Calculations on tetragonal potassium hydrogen difluoride(100) surface (13.7 Å film) with LDA yield a γ_surf of 0.4 J/m^2.
Calculations on the (11-20) surface of CuTiO2 [R-3m] (5.8 Å film) with PBE yield a computed VBM–CBM gap of 0.0 eV.
Calculations on a 2D form of Hf1 S1 Se1 Sn2 Te4 with PBEsol yield a density of states within about 0.4 eV of the Fermi energy of 0.291 states/eV per atom and a mixing energy relative to isostructural HfSn2SSe5 and HfSn2STe5 sheets of 8.035 meV per atom.
Calculations on cubic europium(II) sulfide(110) surface [Fm-3m] (6.1 Å film) with PBEsol yield a γ_surf of 1.1 J/m^2.
With PBEsol, we obtain for a neutral In interstitial in In3P2As [P3m1] (24-atom cell, from the pure elements) (remark: doubtful: it includes the strain energy of another functional's geometry) a defect formation energy of 2.3 eV.
Calculations on Mo substituting for Ta in Ta3VZr4C4N4 [P3m1] (1 in 6) with PBEsol yield a cell parameter a of 6.060 Å, a c of 5.720 Å, an average distance from the impurity site to the 6 nearest atoms of 2.194 Å and a ΔV/V (per-atom volumes) of -0.717 %.
With LDA, we obtain for a 2D form of rhombohedral As1 Cl1 Ta1 [R3m] (1 layer) a ΔE_f of -0.6 eV/atom.
With PBEsol, we obtain for N substituting for O (next to 1 Zr) in Pb2ZrTiO6 [P4mm] (1 in 18) a cell parameter a of 5.591 Å, a c of 4.361 Å, an average nearest-neighbor distance at the doped site of 2.081 Å and a ΔV/V (per-atom volumes) of 0.712 %.